Calculations on an arsenic-on-carbon substitution (site 2 of 3) in silicon carbide (SiC) (C2) (site fraction 1/15) with PBE+D3 yield a DOS near EF (about ±0.4 eV) of 0.115 states/eV per atom. Calculations on the (11-20) surface plane of CNTiV (R3m) (film 4.4 angstroms in thickness) with vdW-DF2 yield a DOS near EF (about ±0.2 eV) of 0.523 states/eV per atom. With MACE-MPA-0 (machine-learned potential), we obtain for a selenium-on-sulfur substitution (next to 2 Mo and 1 Ti) in Mo2ReS8Ti (Pmm2) (site fraction 1/16) (remark: doubtful: it includes the strain energy of another functional's geometry) an energy of substitution of 0.19 eV. With HSE06@PBE, we obtain for a nanosheet of ordered In0.25Ga0.75Se (P2_1/m) (3L) a calculated band gap of 1.82 eV.